Sc5SiS5 (010) [C2/m], top layer Sc5SiS5, then Sc5SiS5 | r2SCAN | specific surface energy: 0.6 J/m^2
holmium digallide (10-11) [P6/mmm], top layer Ga, then Ho | r2SCAN | specific surface energy: 1.1 J/m^2
zirconium pentatelluride (010) [Cmcm], top layer 2 Te, then Te | r2SCAN+rVV10 | specific surface energy: 0.1 J/m^2
AuPd2Zr2 (110) [Cmcm], top layer Pd, then Zr | r2SCAN | specific surface energy: 1.7 J/m^2
CuHfGe2 (100) [P4/nmm], top layer CuHfGe2, then CuHfGe2 | r2SCAN | specific surface energy: 1.8 J/m^2
cadmium polonide (110) [F-43m], top layer CdPo, then CdPo | r2SCAN+rVV10 | specific surface energy: 0.3 J/m^2
Sc4SrO6 (100) [Cmcm], top layer Sc4SrO6, then Sc4SrO6 | r2SCAN | specific surface energy: 1.2 J/m^2
Sn2IF3 [Cmcm], (172) surface, ending in Sn0.5I0.5 (out of Sn2IF3) over Sn1.5I0.5F3 (out of Sn2IF3) and Sn2IF3 | r2SCAN | specific surface energy: 0.1 J/m^2
CuAu-ordered GaAs0.5P0.5 (112), top layer Ga2AsP, then Ga2AsP | r2SCAN | specific surface energy: 0.8 J/m^2
GaGd (010) [Cmcm], top layer Gd, then Ga | r2SCAN | specific surface energy: 0.8 J/m^2
Sn2PtSr2 (001) [C2/m], top layer SrSn, then Sr | r2SCAN | specific surface energy: 0.7 J/m^2
Au4LaCa2Sr (01-12) [R-3m], top layer a half layer of Ca, then 2 Au | r2SCAN | specific surface energy: 0.8 J/m^2
Bi2SnTe4 [R-3m], (10-17) surface, ending in half a plane of Bi2SnTe2 over Te | r2SCAN+rVV10 | specific surface energy: 0.4 J/m^2
C6H12N2NiO6 [P21], (001) surface, ending in H over OH2 (out of CONH3), C (out of CH), COH, H (out of CH), CNH (out of CONH3) and O | r2SCAN+U+rVV10 | specific surface energy: 0.2 J/m^2
Sr2BaO3 (010) [Immm], top layer Sr2BaO3, then Sr2BaO3 | r2SCAN | specific surface energy: 0.5 J/m^2
BaSr2Ga4 [Immm], (001) surface, ending in Sr over Ga | r2SCAN | specific surface energy: 0.4 J/m^2
Al4NiLa2Ge2 (001) [I4/mmm], top layer La, then Ge | r2SCAN | specific surface energy: 0.8 J/m^2
CuAlCOCl4 [P-1], (001) surface, ending in 2 Cl over CuAlCO | r2SCAN+rVV10 | specific surface energy: 0.1 J/m^2
InIrDy (10-10) [P-62m], top layer Dy, then Ir | r2SCAN | specific surface energy: 1.4 J/m^2
AgInO5S (110) [C2/c], top layer O, then AgOS | r2SCAN | specific surface energy: 0.5 J/m^2
CuBiSF2 (100) [Cmcm], top layer CuBiSF2, then CuBiSF2 | r2SCAN | specific surface energy: 0.4 J/m^2
ordered Hf1.5Ti0.5Sb (101) [Immm], top layer a half layer of Hf, then Sb | r2SCAN | specific surface energy: 1.7 J/m^2
Fe3Ca2O8 (01-1) [P-1], top layer O, then O and Ca | r2SCAN+U | specific surface energy: 1.0 J/m^2
β-platinum dioxide (010), top layer O, then Pt | r2SCAN | specific surface energy: 2.0 J/m^2
Ag4P2S7 [C2/c], (001) surface, ending in Ag over S | r2SCAN | specific surface energy: 0.1 J/m^2
LiSr2ReN4 [P21/m], (10-1) surface, ending in Li over Sr | r2SCAN | specific surface energy: 0.5 J/m^2
SrRhSb [P21/c], (10-1) surface, ending in Rh over SrSb | r2SCAN+rVV10 | specific surface energy: 0.9 J/m^2
Zn2MgLa (111) [Fm-3m], top layer a half layer of Mg, then Zn | r2SCAN | specific surface energy: 1.1 J/m^2
GaAu (100) [Pnma], top layer Ga, then 2 Au | r2SCAN | specific surface energy: 0.9 J/m^2
CaNi4Sn2 [I4/mcm], (110) surface, ending in half a plane of Ca over Sn | r2SCAN | specific surface energy: 1.3 J/m^2
grossite (calcium dialuminate), (100) facet, top layer O, then Al | r2SCAN | specific surface energy: 1.0 J/m^2
Pd2La5O12 (11-2) [C2/m], top layer O, then PdO4, O and 5 La | r2SCAN | specific surface energy: 0.8 J/m^2